Computed values

At the r2SCAN with HSE06 band edges level, aluminum nitride (000-1) covered by dititanium nitride (remark: this method failed its lab check) shows an electron barrier of 2.13 eV and a hole barrier of 3.48 eV.

At the r2SCAN+rVV10 with HSE06 band edges level, Ni(001) on YF3(010) (β-YF3 structure) shows an electron barrier of 3.60 eV.

At the r2SCAN+rVV10 with HSE06 band edges level, the aluminum (111)/1L-MoTe2 contact (remark: this method failed a lab check: a barrier's change between two contacts, against spectra) shows an electron barrier of 0.448 eV and a hole barrier of 0.928 eV.

According to r2SCAN with HSE06 band edges, 6H-SiC (0001) covered by Mg2Y (remark: this method failed its lab check) has an electron barrier of 1.93 eV and a hole barrier of 0.98 eV.

At the r2SCAN with hybrid band edges level, the Dy0.6In0.4O1.5/4H-SiC insulator-semiconductor interface (remark: a learned potential made the glass; this method failed a lab check: barrier for electrons; 4f levels left out) shows an electron barrier of -1.021 eV.

At the r2SCAN+rVV10 with HSE06 band edges level, a film of Fm-3m palladium (111) on P63/mmc molybdenum ditelluride (0001) (remark: this method failed a lab check: a barrier's change between two metals on one substrate) shows an electron barrier of 0.60 eV and a hole barrier of 0.61 eV. In experiments on Pd on MoTe2, the Schottky barrier for electrons is 0.42 eV (thin flake, using measured gap of 0.82 eV, FET transfer characteristics) and the Schottky barrier for holes is 0.4 eV (thin flake, using measured gap of 0.82 eV, FET transfer characteristics).

According to r2SCAN with HSE06 band edges, aluminum nitride (0001) covered by niobium trialuminide (remark: this method failed its lab check) has an electron barrier of 2.99 eV and a hole barrier of 2.62 eV.

According to r2SCAN+rVV10 with HSE06 band edges, a film of P-6m2 molybdenum phosphide (10-11) on Fm-3m thulium nitride (100) (remark: this method failed a lab check: a barrier's change between two metals on one substrate; 4f levels left out) has an electron barrier of -0.02 eV and a hole barrier of 0.95 eV.

At the r2SCAN+rVV10 with HSE06 band edges level, Cmcm FeAl6(111) on P-3m1 La2O2S(0001) (remark: this method failed a lab check: a barrier's change between two metals on one substrate) shows an electron barrier of 0.90 eV and a hole barrier of 3.18 eV.

According to r2SCAN with hybrid band edges, the La0.7Nb0.3O1.8/1L-MoS2 insulator-semiconductor interface (remark: a learned potential made the glass; this method failed its lab check) has an electron barrier of 3.017 eV and a hole barrier of 0.274 eV.

According to r2SCAN+rVV10 with HSE06 band edges, a film of R-3m PdCoO2 (01-12) on Fm-3m potassium bromide (100) (remark: this method failed a lab check: a barrier's change between two metals on one substrate) has an electron barrier of 2.79 eV and a hole barrier of 2.73 eV.

At the r2SCAN+rVV10 with HSE06 band edges level, monolayer antimonene on Ni(100) (remark: this method failed a lab check: a barrier's change between two contacts, against spectra) shows an electron barrier of 0.934 eV and a hole barrier of 0.535 eV.

According to r2SCAN with HSE06 band edges, Mo2N on GaP(110) (remark: this method failed its lab check) has an electron barrier of 1.15 eV and a hole barrier of 1.09 eV.

At the r2SCAN with hybrid band edges level, the neodymium oxide/3C-SiC insulator-semiconductor interface (remark: a learned potential made the glass; this method failed its lab check; 4f levels left out) shows an electron barrier of 2.502 eV and a hole barrier of 0.229 eV.

At the r2SCAN with HSE06 band edges level, TiN on Si(110) (remark: this method failed its lab check) shows an electron barrier of 0.42 eV and a hole barrier of 0.70 eV. In the lab, TiN on Si shows a Schottky barrier for electrons of 0.49 eV ((100) face, n-type, I-V) and a Schottky barrier for holes of 0.69 eV (p-type, as-deposited reactively sputtered TiN film).

At the r2SCAN+rVV10 with HSE06 band edges level, TiN(001) on C(001) (diamond structure) shows an electron barrier of 4.22 eV.

At the r2SCAN+rVV10 with HSE06 band edges level, the indium (101)/1L-ZrSe2 contact (remark: this method failed a lab check: a barrier's change between two contacts, against spectra) shows an electron barrier of 0.204 eV and a hole barrier of 0.838 eV.

According to r2SCAN with HSE06 band edges, beryllium telluride (001) covered by AuGa2 (remark: this method failed a lab check: a barrier's change between two contacts on one III–V crystal; this method failed a lab check: a barrier's change between two nitrides or other such compounds on Si or Ge) has an electron barrier of 1.52 eV and a hole barrier of 0.89 eV.

At the r2SCAN+rVV10 with HSE06 band edges level, a film of I-4 Zr3Te (110) on P4/nmm tin monoxide (001) (remark: this method failed a lab check: a barrier's change between two metals on one substrate) shows an electron barrier of 0.11 eV and a hole barrier of 0.13 eV.

At the r2SCAN+rVV10 with HSE06 band edges level, the titanium disulfide/1L-MoTe2 contact (remark: this method failed a lab check: a barrier's change between two contacts, against spectra) shows an electron barrier of 1.375 eV and a hole barrier of 0.001 eV.

At the r2SCAN+rVV10 with HSE06 band edges level, the zinc (0001)/1L-ZrS2 contact (remark: this method failed a lab check: a barrier's change between two contacts, against spectra) shows an electron barrier of 0.317 eV and a hole barrier of 1.669 eV.

At the r2SCAN with HSE06 band edges level, gallium nitride (10-10) covered by YRh (remark: this method failed its lab check) shows an electron barrier of 0.44 eV and a hole barrier of 2.71 eV.

According to HSE06 hybrid DFT, Sn in place of Ge or Si at the interface of CoSi2(001) on Si0.5Ge0.5(001) (1.62×10¹⁴ per cm²) (remark: an idealized interface; the same calculation in r2SCAN failed its lab check) has an electron barrier of 0.59 eV and a hole barrier of 0.34 eV.

According to r2SCAN with hybrid band edges, the Ti0.9Ca0.1O1.9/gallium nitride insulator-semiconductor interface (remark: a learned potential made the glass; this method failed a lab check: barrier for electrons) has an electron barrier of 0.606 eV.

According to r2SCAN+rVV10 with HSE06 band edges, Fm-3m Co2FeAl(100) on Fd-3m ZnGa2O4(100) (remark: this method failed a lab check: a barrier's change between two metals on one substrate) has an electron barrier of 1.14 eV and a hole barrier of 3.28 eV.

According to r2SCAN+rVV10 with HSE06 band edges, a film of P63/mmc AlTi4N3 (0001) on Pnma yttrium scandate (100) (remark: this method failed a lab check: a barrier's change between two metals on one substrate) has an electron barrier of 1.68 eV and a hole barrier of 4.63 eV.

According to r2SCAN with HSE06 band edges, InGaAs2 (001) covered by TiCu (remark: this method failed its lab check) has an electron barrier of -0.17 eV and a hole barrier of 0.69 eV.

According to r2SCAN with HSE06 band edges, 4H-SiC (0001) covered by HfW2 (remark: this method failed its lab check) has an electron barrier of 1.12 eV and a hole barrier of 2.02 eV.

At the r2SCAN with HSE06 band edges level, aluminum nitride (10-10) covered by platinum silicide (remark: this method failed its lab check) shows an electron barrier of 2.49 eV and a hole barrier of 3.12 eV.

At the r2SCAN+rVV10 with HSE06 band edges level, a film of Fd-3m NdPt2 (110) on R3c zinc metastannate (11-20) (remark: this method failed a lab check: a barrier's change between two metals on one substrate; 4f levels left out) shows an electron barrier of -0.10 eV and a hole barrier of 3.25 eV.

At the r2SCAN+rVV10 with HSE06 band edges level, a film of CuZn (110) on ceria (111) shows an electron barrier of 0.82 eV.

According to r2SCAN+rVV10 with HSE06 band edges, a film of P4/mmm NbIr (100) on Fm-3m magnesium germanide (111) (remark: this method failed a lab check: a barrier's change between two metals on one substrate) has an electron barrier of 0.17 eV and a hole barrier of 0.26 eV.